DFT results

[PET-OMat-S (machine-learned potential)] hexagonal Ni3TiGe2 (space group P6_3/mmc), tin dopant on a germanium site, on 1 of 12 sublattice sites: substitution energy E_sub = 0.68 eV
[optB86b-vdW] orthorhombic Al3CoRu2 (space group Fmmm), zinc dopant on an aluminum site (next to 2 Co and 6 Ru), on 1 of 12 sublattice sites (remark: doubtful: it includes the strain energy of another functional's geometry): substitution energy E_sub = 1.61 eV
[DFT (PBEsol)] Bi5SbS3Te6, Se substituting for Te (site 2 of 6) in a sheet, 1 in 12: substitution energy E_sub = -0.41 eV
[TM] AgCu2PS4 (space group Pmn21), Au substituting for P, 1 in 4 (remark: doubtful: it includes the strain energy of another functional's geometry): substitution energy E_sub = 2.92 eV
[MACE-MPA-0 (machine-learned potential)] hexagonal GaV2C (space group P6_3/mmc), copper dopant on a gallium site, on 1 of 8 sublattice sites: substitution energy E_sub = 1.02 eV
[DFT (PBEsol)] rutile germania, molybdenum dopant on a germanium site, on 1 of 16 sublattice sites: substitution energy E_sub = 0.45 eV
[rVV10] Ta2WSnS8 (space group P1), P substituting for S (site 4 of 8), 1 in 16: substitution energy E_sub = 1.21 eV
[r2SCAN meta-GGA] hexagonal SnNiNb (space group P6_3/mmc), zinc dopant on a tin site, on 1 of 12 sublattice sites: substitution energy E_sub = 0.04 eV